{"compound": "TaNbSiTe4", "space_group": "P21/c, #14", "system": "temperature: 300, mass of: Ta, mass: 92.9", "method": "Boltzmann equation in r2SCAN+rVV10, with Ta's mass set to 92.9", "share of the lattice thermal conductivity that is tunnelling between modes at 300 K by the Boltzmann equation in r2SCAN, with one element's mass changed [%]": 1.00, "share of the heat-carrying phonons' scattering that is by four-phonon collisions at 300 K by the Boltzmann equation in r2SCAN, with one element's mass changed [%]": 2.0, "free path beyond which half of the heat is carried at 300 K by the Boltzmann equation in r2SCAN, with one element's mass changed [nm]": 115.3, "lattice thermal conductivity along a at 300 K by the Boltzmann equation in r2SCAN, with one element's mass changed [W/(m K)]": 2.85, "lattice thermal conductivity along b at 300 K by the Boltzmann equation in r2SCAN, with one element's mass changed [W/(m K)]": 17.76, "lattice thermal conductivity along c at 300 K by the Boltzmann equation in r2SCAN, with one element's mass changed [W/(m K)]": 18.47}